I1 Li7 N2 in R3m / r2SCAN with spin–orbit coupling / VB spin splitting: 12 meV / spin-splitting energy ΔE (CB): 0.00 meV
CaCe2PN5 in I4/mcm / r²SCAN / mean atoms-in-molecules (AIM) charge on Ca: 1.55 e / mean atoms-in-molecules (AIM) charge on Ce: 2.07 e / mean atoms-in-molecules (AIM) charge on P: 3.49 e / mean atoms-in-molecules (AIM) charge on N: -1.84 e
As2 Au1 Sb1 in R3m / r²SCAN / unscreened Drude plasma frequency ħω_p: 9.18 eV / lowest unscreened intraband plasma energy over electric-field directions: 9.07 eV / first (lowest) plasmon energy: 16.76 eV / Q_LSP (−ε′/ε″) at 633 nm: 2.0 / opaque-surface solar absorptance α_sol: 12 % / T_lum (film thickness 10 nm): 13 %
Cr1 Gd1 O4 Sr1 in I4mm / r2SCAN+U / V/N: 12.7 A^3/atom
Mn3Co in Immm / r²SCAN (remark: metallic, and in good metals electrons carry most of the heat) / B/G: 1.64 / speed of longitudinal sound waves: 5.35 km/s / S-wave velocity VS: 3.10 km/s / average sound velocity: 3.44 km/s / Debye temperature TD: 436 K / glass limit of κ_lat: 1.2 W/(m K)
As1 Sc3 Te3 in P21/m / HSE06 / calculated electronic band gap Eg with SOC included: 0.00 eV
Cl6 Cs1 V1 Y1 in P312 / r2SCAN+U+rVV10 / occupied Cl 3p band centre relative to the VBM: -3.46 eV
Al3 F12 K2 Tl1 in R-3m / r²SCAN / Vzz at the K nucleus: -1.85 ×10²¹ V/m² / EFG asymmetry parameter η at the K site: 0.00 / size of the K NMR quadrupolar coupling CQ: 2.70 MHz / highest NQR transition frequency for K: 1.35 MHz / Vzz at the Tl nucleus: 4.82 ×10²¹ V/m² / EFG asymmetry parameter η at the Tl site: 0.00
Eu1 Li2 Se4 Si1 in I-42m / r²SCAN / me* (DOS): 0.40 m₀ / effective conduction band density of states (300 K): 6.4e+18 cm^-3 / splitting between the lowest CB and the next like-spin CB: 1.02 eV / splitting between the top valence band and the next same-spin band: 0.00 eV
F5 Ga1 Pd1 in Immm / r²SCAN / electron effective mass along [100]: 2.5 m₀
Al9 Ge2 La3 in Immm / r²SCAN / nearest-neighbour Al–Ge distance: 2.61 Å / shortest Al–Al distance: 2.66 Å / nearest-neighbour La–Ge distance: 3.25 Å / nearest-neighbour La–Al distance: 3.26 Å
C8H2O4Br4 in C2/m / r2SCAN+rVV10 shifted to the HSE06 gap / absorption threshold for vertical transitions at α = 1 μm⁻¹: 4.54 eV / calculated E_onset − Eg: 0.14 eV / absorption threshold for vertical transitions at α = 10 μm⁻¹: 4.58 eV / linear absorption coefficient (direct transitions, 589 nm): 0.00 per μm / ideal PCE at 0.5 μm absorber thickness (direct transitions only): 0.0 %